According to ωB97M-V//ωB97X-D3(BJ), the product complex of the gas-phase protolysis Ni(CH2CHCH2)Cp + CH3CH2OH → Ni(CH3CH2O)Cp + CH3CHCH2 (singlet) (remark: not checked against measurements) has an enthalpy at 298 K relative to the separated reactants of -3.8 kJ/mol.
At the HSE06 on r2SCAN geometries level, Ru migration by the interstitial mechanism in TaN in P-62m (remark: not checked against measurements; a hybrid on so coarse a k-mesh is unreliable in a metal) shows a migration barrier (along [001]) of 2.68 eV.
According to rev-vdW-DF2, the band of the antisymmetric C-H stretch of CH3 bonded to N (the lower in wavenumber of 2 such; 6 modes per cell) at the reacting site after the step Ge-O-H* + Hf(NMe2)4 → Ge-O-Hf(NMe2)3* + HNMe2 (earlier: GeCl4 binds at O-H and loses Cl as HCl, then H2O replaces the grafted group's Cl with OH, releasing HCl (three times)) on α-cristobalite SiO2(101) with 4.9 single silanols per nm² (1.6 nm² cell) (remark: not checked against measurements; the product may have lower forms) has an infrared intensity (per cell, field normal to the surface) of 94 km/mol.
According to PBEsol on HSE06 geometries, substitutional Pt on the Zr site in baddeleyite (zirconia) (charge +1, spin 1/2, about C1 symmetry, nucleus: O with 1 Pt at 1.96 Å and 2 Zr at 2.06 to 2.18 Å, 2.71 Å from the atom with the most spin) has an isotropic ¹⁷O hyperfine coupling a of -3.04 MHz, an axial ¹⁷O hyperfine coupling b (A∥ = a + 2b) of -8.59 MHz, a quadrupole coupling eQVzz/h of ¹⁷O of -7.02 MHz and a net spin on the atom (in its Voronoi cell) of 0.056 electrons.
At the HSE06 level, Mg on Ga's site with added H near the interface of Al2O3 on GaN(0001) (3.5 Å into the GaN from interface 1, the Ga face, (0001), of GaN against Al2O3) (remark: one site in one model; its depth differs with its charge; not checked against measurements) shows a binding energy (positive if bound) relative to a free H atom (charge 0 before and after) of 4.16 eV, a binding energy (positive if bound) relative to a free H atom (Fermi level at the VBM of GaN) of 3.58 eV, a binding energy (positive if bound) relative to a free H atom (Fermi level at mid-gap of GaN) of 2.88 eV and a binding energy (positive if bound) relative to a free H atom (Fermi level at the CBM of GaN) of 1.27 eV.
At the ωB97M-V//ωB97X-D3(BJ) level, the product complex of the gas-phase protolysis PtF6 + CH3CH(CH3)OH → Pt(CH3CH(CH3)O)F5 + HF (triplet) (remark: not checked against measurements; strong spin-orbit coupling is left out) shows an enthalpy at 298 K relative to the separated reactants of -201.3 kJ/mol.
At the HSE06 on r2SCAN geometries level, an O atom (bonded to 1 In and 2 Ga; to 2 In and 2 Ga without the defect; 3.35 Å from the defect) at an O vacancy with one H 2.6 Å away (charge -1; as H on metal; the missing O was bonded to 3 In and 1 Ga; the metals nearest to the vacant site are In at 1.7 Å, Ga at 2.2 Å, In at 2.2 Å, Ga at 2.5 Å and Ga at 3.5 Å) in amorphous InGaO_x (In/Ga = 2/1) (remark: such values missed their lab check; a learned potential made the glass; metals trap two of the electrons, and in HSE06 such forms are almost never as stable as charge +1) shows a quadrupole coupling C_Q of ¹⁷O of 5.13 MHz.
At the HSE06 level, OH on Sb's site in free-standing monolayer antimonene (buckled honeycomb) (remark: such values missed their lab check) shows a transition level above valence band (+1/0) of -0.11 eV, a transition level below conduction band (+1/0) of 1.92 eV, a transition level relative to the vacuum level (+1/0) of -5.36 eV, a transition level above valence band (0/-1) of 1.45 eV, a transition level below conduction band (0/-1) of 0.35 eV and a transition level relative to the vacuum level (0/-1) of -3.79 eV.